{"formula": "one silicon atom per cell adsorbed on CsCl-type RuAl(110)", "case": "101 Å² surface cell", "xc": "LAK + Boltzmann transport", "remark": "the same calculation in r2SCAN missed its lab check on pure metals", "surface diffuseness 1 − p (0 = fully specular)": 0.547, "resistivity increase due to surface scattering times film thickness, per surface, for thick films, averaged over the direction of current flow [μΩ cm nm]": 5.98, "dρ/d(1/t) per surface in the thick-film limit, J ∥ [001] [μΩ cm nm]": 1.84, "dρ/d(1/t) per surface in the thick-film limit, J ∥ [1-10] [μΩ cm nm]": 10.14, "σ_diff per defect [Å²]": 13.9, "excess ρ·t over the clean surface for a normalized defect density of 1 nm⁻² [μΩ cm nm]": 1.53}
{"formula": "hcp Ru(0001) after random deposition of 7.9 O atoms per nm² and a subsequent anneal", "case": "mean of 2 samples, 101 Å² surface cell", "xc": "PBEsol + Boltzmann transport", "remark": "the same calculation in r2SCAN missed its lab check", "surface diffuseness 1 − p (0 = fully specular)": 0.796, "Δρ·d per surface, thick-film limit [μΩ cm nm]": 5.73}
{"formula": "fcc Cu(111) with one adsorbed Si atom per cell", "case": "89 Å² surface cell", "xc": "PBEsol + Boltzmann transport", "remark": "the same calculation in r2SCAN missed its lab check", "surface diffuseness 1 − p (0 = fully specular)": 0.520, "Δρ·d per surface, thick-film limit [μΩ cm nm]": 6.01, "σ_diff per defect [Å²]": 28.3, "excess ρ·t over the clean surface for a normalized defect density of 1 nm⁻² [μΩ cm nm]": 3.27}
{"formula": "bcc Mo(100) slab with one H adsorbate atom per surface supercell", "case": "159 Å² surface cell", "xc": "r2SCAN + Boltzmann transport", "remark": "this method missed its lab check; the bare face reconstructs in this cell", "surface diffuseness 1 − p (0 = fully specular)": 0.677, "Δρ·d per surface, thick-film limit [μΩ cm nm]": 8.67, "σ_diff per defect [Å²]": 7.1, "excess ρ·t over the clean surface for a normalized defect density of 1 nm⁻² [μΩ cm nm]": 0.91}
{"formula": "Si-terminated fluorite NiSi2(111) roughened by a half-monolayer strip of its own atoms between two straight steps", "case": "cut with its top layer 0.78 Å above the next (Ni) layer, steps about 13.2 Å apart, 100 Å² surface cell", "xc": "LAK + Boltzmann transport", "remark": "the same calculation in r2SCAN missed its lab check on pure metals", "surface diffuseness 1 − p (0 = fully specular)": 0.560, "resistivity increase due to surface scattering times film thickness, per surface, for thick films, averaged over the direction of current flow [μΩ cm nm]": 17.55, "thickness times the resistivity added by one surface of a thick film, for [10-1] current running along the steps [μΩ cm nm]": 14.36, "surface-scattering resistivity × thickness per surface of a thick film, for transport across the steps along [1-21] [μΩ cm nm]": 20.74}
{"formula": "face-centred cubic iridium (111) with 3.9 × 10¹⁸ chlorine atoms per m², deposited randomly and annealed", "case": "mean of 2 samples, 102 Å² surface cell", "xc": "PBEsol + spin-orbit coupling + Boltzmann transport", "remark": "the same calculation in r2SCAN missed its lab check", "surface diffuseness 1 − p (0 = fully specular)": 0.868, "Δρ·d per surface, thick-film limit [μΩ cm nm]": 5.41}
{"formula": "Pmmn Cu3Al(100) with one adsorbed Cl atom per cell", "case": "92 Å² surface cell, with the a axis shorter than b", "xc": "PBEsol + Boltzmann transport", "remark": "the same calculation in r2SCAN missed its lab check on pure metals", "surface diffuseness 1 − p (0 = fully specular)": 0.325, "resistivity increase due to surface scattering times film thickness, per surface, for thick films, averaged over the direction of current flow [μΩ cm nm]": 5.24, "dρ/d(1/t) per surface in the thick-film limit, J ∥ [001] [μΩ cm nm]": 4.38, "dρ/d(1/t) per surface in the thick-film limit, J ∥ [010] [μΩ cm nm]": 6.11, "σ_diff per defect [Å²]": 20.7, "excess ρ·t over the clean surface for a normalized defect density of 1 nm⁻² [μΩ cm nm]": 3.34}
{"formula": "oxygen adsorption system on fcc aluminum (111) with one adsorbed atom per cell", "case": "111 Å² surface cell", "xc": "r2SCAN + Boltzmann transport", "remark": "this method missed its lab check", "surface diffuseness 1 − p (0 = fully specular)": 0.629, "Δρ·d per surface, thick-film limit [μΩ cm nm]": 5.96, "σ_diff per defect [Å²]": 16.9, "excess ρ·t over the clean surface for a normalized defect density of 1 nm⁻² [μΩ cm nm]": 1.60}
{"formula": "Co/Si-terminated B20 CoSi(210) with a flat, clean surface", "case": "cut with its top layer 0.18 Å above the next (Co/Si) layer, termination variant 1, primitive surface cell", "xc": "PBEsol + Boltzmann transport", "remark": "the same calculation in r2SCAN missed its lab check on pure metals; leaves out conduction by topological surface states; a lower electronic state was found but not used", "surface diffuseness 1 − p (0 = fully specular)": 0.312, "resistivity increase due to surface scattering times film thickness, per surface, for thick films, averaged over the direction of current flow [μΩ cm nm]": 57.71, "dρ/d(1/t) per surface in the thick-film limit, J ∥ [001] [μΩ cm nm]": 28.88, "dρ/d(1/t) per surface in the thick-film limit, J ∥ [1-20] [μΩ cm nm]": 86.13, "drift-momentum loss fraction 1 − p on electron scattering, as calculated before relaxation (specular = 0)": 0.293, "fully diffuse value of one surface's contribution to (ρ − ρ_0)d in a thick film [μΩ cm nm]": 184.86}
{"formula": "bcc W(110) roughened by a compact island of about half a monolayer of its own atoms", "case": "114 Å² surface cell", "xc": "r2SCAN + Boltzmann transport", "remark": "this method missed its lab check", "surface diffuseness 1 − p (0 = fully specular)": 0.703, "resistivity increase due to surface scattering times film thickness, per surface, for thick films, averaged over the direction of current flow [μΩ cm nm]": 10.23, "dρ/d(1/t) per surface in the thick-film limit, J ∥ [001] [μΩ cm nm]": 13.14, "dρ/d(1/t) per surface in the thick-film limit, J ∥ [1-10] [μΩ cm nm]": 7.32}
{"formula": "one carbon atom per cell adsorbed on CsCl-type NiAl(110)", "case": "93 Å² surface cell", "xc": "r2SCAN + Boltzmann transport", "remark": "this method missed its lab check on pure metals", "surface diffuseness 1 − p (0 = fully specular)": 0.621, "resistivity increase due to surface scattering times film thickness, per surface, for thick films, averaged over the direction of current flow [μΩ cm nm]": 8.59, "dρ/d(1/t) per surface in the thick-film limit, J ∥ [001] [μΩ cm nm]": 4.35, "dρ/d(1/t) per surface in the thick-film limit, J ∥ [1-10] [μΩ cm nm]": 12.88, "σ_diff per defect [Å²]": 38.6, "excess ρ·t over the clean surface for a normalized defect density of 1 nm⁻² [μΩ cm nm]": 5.35}
{"formula": "hcp Ru(10-10) capped with a thin melt-quenched Al2O3 layer", "case": "layer of 49 atoms per nm², mean of 2 samples, cut with its top layer 0.78 Å above the next, 92 Å² surface cell", "xc": "LAK + Boltzmann transport", "remark": "the same calculation in r2SCAN missed its lab check; a learned potential made the layer", "surface diffuseness 1 − p (0 = fully specular)": 0.818, "resistivity increase due to surface scattering times film thickness, per surface, for thick films, averaged over the direction of current flow [μΩ cm nm]": 5.53, "dρ/d(1/t) per surface in the thick-film limit, J ∥ [1-210] [μΩ cm nm]": 7.16, "dρ/d(1/t) per surface in the thick-film limit, J ∥ [0001] [μΩ cm nm]": 3.90}
{"formula": "fluorite-structured CoSi2(110) with one carbon adatom in each surface cell", "case": "120 Å² surface cell", "xc": "LAK + Boltzmann transport", "remark": "the same calculation in r2SCAN missed its lab check on pure metals; the bare face reconstructs in this cell", "surface diffuseness 1 − p (0 = fully specular)": 0.752, "resistivity increase due to surface scattering times film thickness, per surface, for thick films, averaged over the direction of current flow [μΩ cm nm]": 13.21, "dρ/d(1/t) per surface in the thick-film limit, J ∥ [1-10] [μΩ cm nm]": 13.12, "dρ/d(1/t) per surface in the thick-film limit, J ∥ [001] [μΩ cm nm]": 13.33, "σ_diff per defect [Å²]": 54.6, "excess ρ·t over the clean surface for a normalized defect density of 1 nm⁻² [μΩ cm nm]": 9.60}
{"formula": "Mo/Si-terminated A15 Mo3Si(100) under a thin melt-quenched Al2O3 layer", "case": "layer of 52 atoms per nm², mean of 2 samples, 95 Å² surface cell", "xc": "r2SCAN + Boltzmann transport", "remark": "this method missed its lab check on pure metals; a learned potential made the layer", "surface diffuseness 1 − p (0 = fully specular)": 0.553, "resistivity increase due to surface scattering times film thickness, per surface, for thick films, averaged over the direction of current flow [μΩ cm nm]": 11.03, "excess resistivity–thickness product per surface in the thick-film limit, along the less resistive of two orthogonal in-plane directions [μΩ cm nm]": 10.96, "thick-film (ρ − ρ_bulk)·d per surface for current along the more resistive of two perpendicular in-plane axes [μΩ cm nm]": 11.10}
{"formula": "clean, atomically flat fcc Rh(322)", "case": "primitive surface cell", "xc": "r2SCAN + Boltzmann transport", "remark": "this method missed its lab check", "surface diffuseness 1 − p (0 = fully specular)": 0.817, "resistivity increase due to surface scattering times film thickness, per surface, for thick films, averaged over the direction of current flow [μΩ cm nm]": 4.46, "dρ/d(1/t) per surface in the thick-film limit, J ∥ [01-1] [μΩ cm nm]": 3.95, "dρ/d(1/t) per surface in the thick-film limit, J ∥ [4-3-3] [μΩ cm nm]": 4.97, "drift-momentum loss fraction 1 − p on electron scattering, as calculated before relaxation (specular = 0)": 0.789, "fully diffuse value of one surface's contribution to (ρ − ρ_0)d in a thick film [μΩ cm nm]": 5.46}
{"formula": "D513 Cu2Al3(11-20) roughened by 0.5 monolayer of its own atoms on random lattice sites", "case": "mean of 2 samples, 142 Å² surface cell", "xc": "PBEsol + Boltzmann transport", "remark": "the same calculation in r2SCAN missed its lab check on pure metals; a wider cell would probably scatter more", "surface diffuseness 1 − p (0 = fully specular)": 0.721, "resistivity increase due to surface scattering times film thickness, per surface, for thick films, averaged over the direction of current flow [μΩ cm nm]": 19.41, "dρ/d(1/t) per surface in the thick-film limit, J ∥ [0001] [μΩ cm nm]": 23.10, "dρ/d(1/t) per surface in the thick-film limit, J ∥ [1-100] [μΩ cm nm]": 15.69}
{"formula": "Al-terminated D513 Ni2Al3(10-10) with a flat, clean surface", "case": "primitive surface cell", "xc": "r2SCAN + Boltzmann transport", "remark": "this method missed its lab check on pure metals", "surface diffuseness 1 − p (0 = fully specular)": 0.277, "resistivity increase due to surface scattering times film thickness, per surface, for thick films, averaged over the direction of current flow [μΩ cm nm]": 8.59, "dρ/d(1/t) per surface in the thick-film limit, J ∥ [1-210] [μΩ cm nm]": 3.44, "dρ/d(1/t) per surface in the thick-film limit, J ∥ [0001] [μΩ cm nm]": 13.74, "drift-momentum loss fraction 1 − p on electron scattering, as calculated before relaxation (specular = 0)": 0.219, "fully diffuse value of one surface's contribution to (ρ − ρ_0)d in a thick film [μΩ cm nm]": 31.02}
{"formula": "fcc Cu(111) under a monolayer of hexagonal BN", "case": "89 Å² surface cell", "xc": "r2SCAN + Boltzmann transport", "remark": "this method missed its lab check; the layer has no moiré or disorder to scatter from", "surface diffuseness 1 − p (0 = fully specular)": 0.199, "Δρ·d per surface, thick-film limit [μΩ cm nm]": 2.32}
{"formula": "Al-terminated L10 TiAl(001) with a flat, clean surface", "case": "primitive surface cell", "xc": "PBEsol + Boltzmann transport", "remark": "the same calculation in r2SCAN missed its lab check on pure metals", "surface diffuseness 1 − p (0 = fully specular)": 0.024, "Δρ·d per surface, thick-film limit [μΩ cm nm]": 0.28, "drift-momentum loss fraction 1 − p on electron scattering, as calculated before relaxation (specular = 0)": 0.020, "fully diffuse value of one surface's contribution to (ρ − ρ_0)d in a thick film [μΩ cm nm]": 11.65}
{"formula": "Al-terminated CsCl-type NiAl(100) under a thin melt-quenched Si3N4 layer", "case": "layer of 48 atoms per nm², mean of 2 samples, 131 Å² surface cell", "xc": "LAK + Boltzmann transport", "remark": "the same calculation in r2SCAN missed its lab check on pure metals; a learned potential made the layer", "surface diffuseness 1 − p (0 = fully specular)": 0.799, "Δρ·d per surface, thick-film limit [μΩ cm nm]": 9.02}
{"formula": "Al-terminated D022 Al3V(001) with a flat, clean surface", "case": "primitive surface cell", "xc": "r2SCAN + Boltzmann transport", "remark": "this method missed its lab check on pure metals", "surface diffuseness 1 − p (0 = fully specular)": 0.008, "Δρ·d per surface, thick-film limit [μΩ cm nm]": 1.75, "drift-momentum loss fraction 1 − p on electron scattering, as calculated before relaxation (specular = 0)": 0.007, "fully diffuse value of one surface's contribution to (ρ − ρ_0)d in a thick film [μΩ cm nm]": 210.23}
{"formula": "bcc Mo(100) under a thin melt-quenched SiO2 layer", "case": "layer of 40 atoms per nm², mean of 2 samples, 159 Å² surface cell", "xc": "r2SCAN + Boltzmann transport", "remark": "this method missed its lab check; a learned potential made the layer; the bare face reconstructs in this cell", "surface diffuseness 1 − p (0 = fully specular)": 0.828, "Δρ·d per surface, thick-film limit [μΩ cm nm]": 10.59}
{"formula": "aluminum-terminated CsCl-type IrAl(111) with an atomically flat, uncontaminated surface", "case": "primitive surface cell", "xc": "PBEsol + spin-orbit coupling + Boltzmann transport", "remark": "the same calculation in r2SCAN missed its lab check on pure metals", "surface diffuseness 1 − p (0 = fully specular)": 0.570, "Δρ·d per surface, thick-film limit [μΩ cm nm]": 24.89, "drift-momentum loss fraction 1 − p on electron scattering, as calculated before relaxation (specular = 0)": 0.572, "fully diffuse value of one surface's contribution to (ρ − ρ_0)d in a thick film [μΩ cm nm]": 43.67}
{"formula": "hafnium-terminated CrB-type HfAl(010) with an atomically flat, uncontaminated surface", "case": "cut with its top layer 1.00 Å above the next (Al) layer, primitive surface cell", "xc": "PBEsol + spin-orbit coupling + Boltzmann transport", "remark": "the same calculation in r2SCAN missed its lab check on pure metals", "surface diffuseness 1 − p (0 = fully specular)": 0.072, "resistivity increase due to surface scattering times film thickness, per surface, for thick films, averaged over the direction of current flow [μΩ cm nm]": 1.45, "dρ/d(1/t) per surface in the thick-film limit, J ∥ [100] [μΩ cm nm]": 0.31, "dρ/d(1/t) per surface in the thick-film limit, J ∥ [001] [μΩ cm nm]": 2.59, "drift-momentum loss fraction 1 − p on electron scattering, as calculated before relaxation (specular = 0)": 0.055, "fully diffuse value of one surface's contribution to (ρ − ρ_0)d in a thick film [μΩ cm nm]": 20.05}
{"formula": "Si-terminated MnP-type NiSi(001) with 15.6 O atoms per nm², deposited at random and annealed", "case": "mean of 2 samples, cut with its top layer 0.59 Å above the next (Ni) layer, 103 Å² surface cell", "xc": "r2SCAN + Boltzmann transport", "remark": "this method missed its lab check on pure metals; the bare face reconstructs in this cell", "surface diffuseness 1 − p (0 = fully specular)": 0.549, "resistivity increase due to surface scattering times film thickness, per surface, for thick films, averaged over the direction of current flow [μΩ cm nm]": 9.70, "dρ/d(1/t) per surface in the thick-film limit, J ∥ [010] [μΩ cm nm]": 14.77, "dρ/d(1/t) per surface in the thick-film limit, J ∥ [100] [μΩ cm nm]": 4.71}
{"formula": "C54 TiSi2(001) with one adsorbed Ru atom per cell", "case": "157 Å² surface cell, with a the shortest axis and c the longest", "xc": "LAK + Boltzmann transport", "remark": "the same calculation in r2SCAN missed its lab check on pure metals; the bare face reconstructs in this cell; includes a change of the whole surface's reconstruction", "surface diffuseness 1 − p (0 = fully specular)": 0.782, "resistivity increase due to surface scattering times film thickness, per surface, for thick films, averaged over the direction of current flow [μΩ cm nm]": 12.79, "dρ/d(1/t) per surface in the thick-film limit, J ∥ [100] [μΩ cm nm]": 13.90, "dρ/d(1/t) per surface in the thick-film limit, J ∥ [010] [μΩ cm nm]": 11.67, "σ_diff per defect [Å²]": 81.4, "excess ρ·t over the clean surface for a normalized defect density of 1 nm⁻² [μΩ cm nm]": 13.32}
{"formula": "D022 Al3Hf(112) with one adsorbed Cl atom per cell", "case": "116 Å² surface cell", "xc": "LAK + Boltzmann transport", "remark": "the same calculation in r2SCAN missed its lab check on pure metals", "surface diffuseness 1 − p (0 = fully specular)": 0.863, "resistivity increase due to surface scattering times film thickness, per surface, for thick films, averaged over the direction of current flow [μΩ cm nm]": 22.82, "dρ/d(1/t) per surface in the thick-film limit, J ∥ [11-1] [μΩ cm nm]": 27.34, "dρ/d(1/t) per surface in the thick-film limit, J ∥ [1-10] [μΩ cm nm]": 18.31, "σ_diff per defect [Å²]": 16.9, "excess ρ·t over the clean surface for a normalized defect density of 1 nm⁻² [μΩ cm nm]": 4.48}
{"formula": "CsCl-type RuSi(110) with 8.3 O atoms per nm², deposited at random and annealed", "case": "mean of 2 samples, 96 Å² surface cell", "xc": "PBEsol + Boltzmann transport", "remark": "the same calculation in r2SCAN missed its lab check on pure metals; a wider cell would probably scatter more", "surface diffuseness 1 − p (0 = fully specular)": 0.548, "resistivity increase due to surface scattering times film thickness, per surface, for thick films, averaged over the direction of current flow [μΩ cm nm]": 17.01, "dρ/d(1/t) per surface in the thick-film limit, J ∥ [001] [μΩ cm nm]": 13.90, "dρ/d(1/t) per surface in the thick-film limit, J ∥ [1-10] [μΩ cm nm]": 20.12}
{"formula": "C49 HfSi2(001) with a flat, clean surface", "case": "primitive surface cell", "xc": "r2SCAN + Boltzmann transport", "remark": "this method missed its lab check on pure metals", "surface diffuseness 1 − p (0 = fully specular)": 0.298, "resistivity increase due to surface scattering times film thickness, per surface, for thick films, averaged over the direction of current flow [μΩ cm nm]": 19.86, "dρ/d(1/t) per surface in the thick-film limit, J ∥ [100] [μΩ cm nm]": 22.38, "dρ/d(1/t) per surface in the thick-film limit, J ∥ [010] [μΩ cm nm]": 17.34, "drift-momentum loss fraction 1 − p on electron scattering, as calculated before relaxation (specular = 0)": 0.285, "fully diffuse value of one surface's contribution to (ρ − ρ_0)d in a thick film [μΩ cm nm]": 66.67}